| Compound | Symmetry | Case | Theory | Remark | Result |
|---|---|---|---|---|---|
| trigonal Pt2Co3Si4 | P3m1 | - | PBEsol | - | near-Fermi-level density of states (DOS, window half-width ≈ 0.2 eV) 0.606 states/eV per atom |
| IrNi5 | P-62m | at 8 GPa | v2-sregTM | - | near-Fermi-level density of states (DOS, window half-width ≈ 0.2 eV) 1.371 states/eV per atom; spin polarization ratio near the Fermi energy -57.73 %; largest local magnetic moment (spin contribution) 0.737 μ_B |
| trigonal SnSiTe3 | P-31m | - | optB88-vdW | - | near-Fermi-level density of states (DOS, window half-width ≈ 0.2 eV) 0.426 states/eV per atom |
| tetragonal Ca2Au4Zn3Ga | P-4m2 | uniaxial [110] strain of -4.5% | vdW-DF-C09 | - | near-Fermi-level density of states (DOS, window half-width ≈ 0.2 eV) 0.393 states/eV per atom |
| hexagonal Zr4SnC2Se | P-6m2 | under biaxial strain of -2.25% in the (0001) plane | HSE03 | - | near-Fermi-level density of states (DOS, window half-width ≈ 0.2 eV) 0.307 states/eV per atom |
| tetragonal ZrMoN2 | P4/mmm | - | r²SCAN | - | near-Fermi-level density of states (DOS, window half-width ≈ 0.2 eV) 0.615 states/eV per atom |
| orthorhombic NbW5Mo | Fmm2 | under biaxial strain of +1% in the (010) plane | HSE03 | - | near-Fermi-level density of states (DOS, window half-width ≈ 0.2 eV) 0.354 states/eV per atom |
| ε-Ti2N | P42/mnm | -1.2% biaxial strain in the (100) plane | HSE06 | doubtful: the k-mesh, or the interpolation on it, may be too coarse | near-Fermi-level density of states (DOS, window half-width ≈ 0.2 eV) 0.332 states/eV per atom |